| Formula | Symmetry | Method | Computed offset of the absorption onset above the band gap [eV] | Direct optical absorption onset E_onset at 10 μm⁻¹ [eV] | Direct optical absorption coefficient α at λ = 589 nm [per μm] | Ideal solar cell efficiency for a 0.5 μm thick absorber with direct absorption only [%] |
|---|---|---|---|---|---|---|
| SrCa2NpN4 | Imma | r²SCAN shifted to the HSE06 gap | 0.47 | 3.01 | 0.00 | 10.4 |